Calculated properties

LiSrBi2 (P4/nmm) | r²SCAN | lowest optical vibration at Γ: -87 cm⁻¹ | highest vibration at Γ, without the longitudinal shift: 330 cm⁻¹
monoclinic LiC₂H (P2₁/m) | r²SCAN+rVV10 | lowest optical vibration at Γ: -101 cm⁻¹ | highest vibration at Γ, with the longitudinal shift: 3392 cm⁻¹
CsCl-type thallium(I) bromide | r²SCAN+rVV10 | lowest optical vibration at Γ: 45 cm⁻¹ | highest vibration at Γ, with the longitudinal shift: 114 cm⁻¹ | mean frequency of the polar vibrations: 45 cm⁻¹
tetragonal Cs₂I₆Ni (I4/mmm) | r²SCAN+rVV10 | lowest optical vibration at Γ: -52 cm⁻¹ | highest vibration at Γ, with the longitudinal shift: 247 cm⁻¹
NaAuSe (I4/mmm) | r²SCAN+rVV10 | lowest optical vibration at Γ: -26 cm⁻¹ | highest vibration at Γ, with the longitudinal shift: 254 cm⁻¹
tetragonal barium triselenide (P4̄2₁m) | r²SCAN+rVV10 | lowest optical vibration at Γ: 63 cm⁻¹ | highest vibration at Γ, with the longitudinal shift: 254 cm⁻¹
tetragonal Au₂O₄Pd (I4₁/a) | r²SCAN | lowest optical vibration at Γ: 108 cm⁻¹ | highest vibration at Γ, without the longitudinal shift: 628 cm⁻¹
CaI3(SCN) (P-1) | r²SCAN+rVV10 | lowest optical vibration at Γ: 18 cm⁻¹ | highest vibration at Γ, with the longitudinal shift: 2178 cm⁻¹
cubic Cd₃Sb₄Sr₃ (I4̄3d) | r²SCAN+rVV10 | lowest optical vibration at Γ: 31 cm⁻¹ | highest vibration at Γ, with the longitudinal shift: 161 cm⁻¹
tetragonal NSbTh (I4/mmm) | r²SCAN+rVV10 | lowest optical vibration at Γ: -84 cm⁻¹ | highest vibration at Γ, without the longitudinal shift: 484 cm⁻¹
orthorhombic AuCs₂P (Cmcm) | r²SCAN+rVV10 | lowest optical vibration at Γ: 37 cm⁻¹ | highest vibration at Γ, with the longitudinal shift: 302 cm⁻¹
Hg2WO4 (C2/c) | r²SCAN+rVV10 | lowest optical vibration at Γ: 44 cm⁻¹ | highest vibration at Γ, with the longitudinal shift: 919 cm⁻¹ | least principal static permittivity: 13.17
monoclinic sodium magnesium phosphate (P2₁/c) | r²SCAN+rVV10 | lowest optical vibration at Γ: 72 cm⁻¹ | highest vibration at Γ, with the longitudinal shift: 1177 cm⁻¹
BaAgP (P63/mmc) | r²SCAN+rVV10 | lowest optical vibration at Γ: 72 cm⁻¹ | highest vibration at Γ, with the longitudinal shift: 261 cm⁻¹ | mean frequency of the polar vibrations: 135 cm⁻¹
monoclinic cadmium monochloride (C2/m) | r²SCAN+rVV10 | lowest optical vibration at Γ: 33 cm⁻¹ | highest vibration at Γ, with the longitudinal shift: 231 cm⁻¹
monoclinic CuGe₂P₃ (Cc) | r²SCAN+rVV10 | lowest optical vibration at Γ: 80 cm⁻¹ | highest vibration at Γ, with the longitudinal shift: 410 cm⁻¹
orthorhombic titanium nitride fluoride (Pbcm) | r²SCAN+rVV10 | lowest optical vibration at Γ: 115 cm⁻¹ | highest vibration at Γ, with the longitudinal shift: 883 cm⁻¹ | mean frequency of the polar vibrations: 221 cm⁻¹
orthorhombic Nb₂O₇Te (P2₁2₁2₁) | r²SCAN+D4 | lowest optical vibration at Γ: 27 cm⁻¹ | highest vibration at Γ, with the longitudinal shift: 954 cm⁻¹ | least principal static permittivity: 19.56
monoclinic B₂F₇Rb (Cm) | r²SCAN+rVV10 | lowest optical vibration at Γ: -25 cm⁻¹ | highest vibration at Γ, with the longitudinal shift: 1318 cm⁻¹
monoclinic ClS₄Sb₃ (P2₁) | r²SCAN+rVV10 | lowest optical vibration at Γ: 28 cm⁻¹ | highest vibration at Γ, with the longitudinal shift: 347 cm⁻¹ | mean frequency of the polar vibrations: 65 cm⁻¹
LiAgSn2Te3 (R3m) | r²SCAN+rVV10 | lowest optical vibration at Γ: 35 cm⁻¹ | highest vibration at Γ, with the longitudinal shift: 310 cm⁻¹
monoclinic HgO₃V (C2/m) | r²SCAN+rVV10 | lowest optical vibration at Γ: 44 cm⁻¹ | highest vibration at Γ, with the longitudinal shift: 976 cm⁻¹ | least principal static permittivity: 11.31
trigonal Ca₂H₂(CN₂) (P3̄m1) | r²SCAN+rVV10 | lowest optical vibration at Γ: 94 cm⁻¹ | highest vibration at Γ, with the longitudinal shift: 2209 cm⁻¹
monoclinic CdI₂O₂Pb₂ (C2/m) | r²SCAN+rVV10 | lowest optical vibration at Γ: 49 cm⁻¹ | highest vibration at Γ, with the longitudinal shift: 465 cm⁻¹ | least principal static permittivity: 9.19